{"compound": "clean C54 TiSi2(001) surface", "system": "surface Si atom (bonded to 3 Si and 4 Ti, and to Al of the adsorbate; 0.6 Å below the adsorbate-free surface's top heavy atom) beside intact adsorbed AlMe3, surface coverage 0.64 nm⁻²", "method": "r2SCAN on r2SCAN+rVV10 geometries", "remark": "the thin slab distorts; the surface is metastable, as it has a lower form; a bond of the surface opens", "ground-state QTAIM charge of Si [e]": -0.97, "atoms-in-molecules (AIM) charge on Si with the core vacancy present and its charge counted [e]": -1.88}
{"compound": "ZnO (space group P63mc) doped with 2.6×10²¹ cm⁻³ H (6.25% of the O sublattice)", "system": "ordered neutral dopants, r2SCAN lattice parameters of the pristine host, site symmetry 3m", "method": "DFT-r2SCAN", "remark": "not checked against measurements; another form is close in energy, and other methods may prefer it", "change in Fermi level penetration into the conduction band caused by the spin–orbit interaction (undoped host, rigid-band model, matched electron concentration) [eV]": 0.000}
{"compound": "TiHCl(a) → TiCl(a) + H(a) on TiN(100)-N/Ti", "method": "rev-vdW-DF2", "remark": "this method puts whole depositions too far uphill", "reaction energy E_rxn, non-interacting separate adsorbates [eV]": 1.38}
{"compound": "gaseous IrH2Cl", "system": "name: chlorodihydridoiridium", "method": "ωB97X-D3(BJ)", "Ir(center)–H(ligand) distance [Å]": 1.531, "Ir-Cl internuclear distance [Å]": 2.184, "Cl–Ir–H angle [°]": 101, "H-Ir-H bond angle [°]": 88}
{"compound": "copper dialuminide", "space_group": "I4/mcm, No. 140", "system": "point defect V_{Cu}", "method": "DFT-r2SCAN", "remark": "this method missed its lab check on diffusion in compounds", "migration barrier perpendicular to the c axis [eV]": 1.39, "sum of defect formation energy and basal-plane migration barrier, stoichiometric crystal at 300 °C [eV]": 2.23, "migration energy E_m (∥ c) [eV]": 0.87, "E_a of diffusion along [001], formation energy included, stoichiometric material at 300 °C [eV]": 1.71}
{"compound": "α-cristobalite SiO2(101) with 4.9 single silanols per nm²", "system": "C atom (in C4H13N2OZr; bonded to 3 H and N; C-N 1.47 Å; one of 3 alike) of the adsorbed product of the step O-Zr(NMe2)3* + H2O → O-Zr(NMe2)2(OH)* + HNMe2 (earlier: Zr(NMe2)4 binds at O-H and loses NMe2 as HNMe2), coverage 0.61 per nm²", "method": "PBEsol ΔSCF on r2SCAN+rVV10 geometries", "remark": "its lab check passed, but had no case like this; the product may have lower forms", "C 1s binding energy (referenced to the vacuum level of the adsorbate-free surface, calibrated to one measured line) [eV]": 291.01}
{"compound": "addition reaction MoO2Br2 + HI → MoO(OH)Br2I in the gas phase", "method": "CCSD(T)//ωB97X-D3(BJ)", "remark": "not checked against measurements; part of the path wasn't followed, so the barrier may be higher; its basis overbinds saddles with such heavy atoms, so the barrier is probably too low", "enthalpy of the singlet transition state relative to the separated reactants at 298 K [kJ/mol]": 65.4}
{"compound": "monoclinic (P21/c) Hf0.5Zr0.5O2 with La on 6.25% of the cation sites and F on 3.12% of the anion sites", "system": "stress-free, one quasi-random Hf15Zr15La2O62F2 cell", "method": "r2SCAN+rVV10", "remark": "not checked against measurements", "total energy difference with respect to the polar Pca2_1 polymorph [meV per formula unit]": -20.5}